First-principles data

intermetallic Ni5Cu3 (No. 65) | DFT (LDA) (remark: doubtful: it includes the strain energy of another functional's geometry) | ΔH_f 0.05 eV per atom
K2NiCl5 (potassium nickel chloride) (No. 107), keeping the Rb2NiCl5 lattice | mBJ | largest atomic spin magnetic moment 1.181 Bohr magnetons
hcp manganese (No. 194), under a pressure of 10 GPa, initially hexagonal close-packed | hybrid DFT (HSE06) | calculated E_gap 0.00 eV [measured: Mn (β, P4132) at ambient pressure: band gap 0 eV (metallic, no gap)]
Cl (Cmce), at 1.5 GPa | evGW0@r2SCAN | calculated E_gap 6.19 eV
rhombohedral lanthanum aluminate, [0001], [11-20] shear strain component = +3% | hybrid DFT (HSE06) | photon energy at which the absorption coefficient reaches 10 μm⁻¹ 6.221 eV | optical reflectivity at a wavelength of 589 nm 11.65 % | refractive index at a wavelength of 589 nm 2.037 | optical constant k at λ = 589 nm 0.000 | refractive index at a wavelength of 193 nm 2.746 | optical constant k at λ = 193 nm 0.290 [measured: unstrained LaAlO3 (R-3c): refractive index 2 (single crystal, at 611 nm)]
Hg2Cd3Se5 (R3m) | DFT (r2SCAN) | ΔH_f -0.55 eV per atom
Co2PdSe4 (cobalt palladium selenide) (No. 2), atomic ordering with P-1 symmetry | SOGGA (remark: doubtful: it includes the strain energy of another functional's geometry) | energy relative to the C2/m ordering 12.87 meV atom⁻¹
As3Se3O (P63/m) | DFT-PBEsol (remark: doubtful) | DOS near E_F (about ±0.4 eV) 0.246 states/eV per atom